DFT results

We ran rev-vdW-DF2 on interstitial nitrogen just below the Si/Ti-terminated (0001) surface of Ti5Si3 (2 N* per cell, areal density 4.2 nm⁻², weakest-binding one moved to its minimum-energy site 2.15–4.3 Å under the surface, other N* staying adsorbed) and found that its height h of N above the top atoms of the bare surface is -3.88 Å, its closest nitrogen–titanium contact distance is 2.14 Å, its distance from N to its nearest N neighbor in the adlayer is 4.60 Å and its partial charge on N from Bader analysis is -1.71 e.

When the transition state for diffusion of N into the Al/Ru-terminated RuAl(110) surface (the most weakly bound atom of an adsorbed layer of 5.3 N atoms/nm² (4 per cell), with the others left on the surface, between its most stable site up to 2.15 Å deep and that 2.15 to 4.3 Å deep) is calculated with rev-vdW-DF2, the height h of N above the top atoms of the bare surface is -2.84 Å, the closest nitrogen–ruthenium contact distance is 1.86 Å, the closest nitrogen–aluminum contact distance is 1.88 Å, the distance from N to its nearest N neighbor in the adlayer is 4.43 Å and the partial charge on N from Bader analysis is -1.55 e.

We ran rev-vdW-DF2 on atomic N on the Si-terminated NbSi2(10-12) surface (1.0 N atoms/nm², most stable site) and found that its height h of N above the top atoms of the bare surface is -0.15 Å, its closest nitrogen–silicon contact distance is 1.74 Å, its closest nitrogen–niobium contact distance is 1.99 Å and its partial charge on N from Bader analysis is -1.61 e.

When subsurface nitrogen occupying an interstitial position in Ru(10-11) (N coverage 10.6 atoms/nm² (7 per cell), most weakly bound atom at its most stable subsurface site within 2.15 Å of the surface, the rest staying adsorbed) is calculated with rev-vdW-DF2, the height h of N above the top atoms of the bare surface is -0.84 Å, the closest nitrogen–ruthenium contact distance is 1.87 Å, the distance from N to its nearest N neighbor in the adlayer is 3.31 Å and the partial charge on N from Bader analysis is -0.94 e.

We ran rev-vdW-DF2 on the transition-state structure for N diffusing into the Mo(111) slab (the weakest-bound atom of a 9.7 N atoms/nm² adlayer (5 per cell), others kept on the surface, between its most stable site within 2.15 Å below the surface and that 2.15–4.3 Å deep) (remark: the layer reconstructs the surface, and other reconstructions may be lower; a whole plane shifted sideways, so it may depend on the slab's size; the saddle leads to a state with another adatom moved) and found that its height h of N above the top atoms of the bare surface is -1.89 Å, its closest nitrogen–molybdenum contact distance is 1.97 Å, its distance from N to its nearest N neighbor in the adlayer is 2.96 Å and its partial charge on N from Bader analysis is -1.33 e.

We ran rev-vdW-DF2 on interstitial nitrogen just below the aluminum-terminated (100) surface of NiAl (N in its lowest-energy position at depths up to 2.15 Å, 1.5 atoms nm⁻²) and found that its height h of N above the top atoms of the bare surface is -1.60 Å, its closest nitrogen–aluminum contact distance is 1.91 Å, its closest nitrogen–nickel contact distance is 1.98 Å and its partial charge on N from Bader analysis is -2.19 e.

We ran rev-vdW-DF2 on N* on Si/Ti-terminated TiSi(210) (axes b < c < a, 1.0 N atoms/nm², most stable site) and found that its height h of N above the top atoms of the bare surface is 0.58 Å, its closest nitrogen–silicon contact distance is 1.78 Å, its closest nitrogen–titanium contact distance is 1.91 Å and its partial charge on N from Bader analysis is -1.65 e.